Computed values

| Crystal | Space group | Functional | Distance to the next valence band [eV] |
|---|---|---|---|
| rhombohedral HfSm$_{3}$Na$_{3}$S$_{8}$ | R-3m | r2SCAN meta-GGA | 0.00 |
| monoclinic Y$_{2}$DyK$_{3}$O$_{6}$ | C2/m | r2SCAN meta-GGA | 0.00 |
| cubic In$_{3}$NaF$_{6}$ | Fm-3m | r2SCAN meta-GGA | 0.03 |
| rhombohedral Ba$_{3}$Te$_{2}$O$_{9}$ | R-3c | r2SCAN meta-GGA | 0.11 |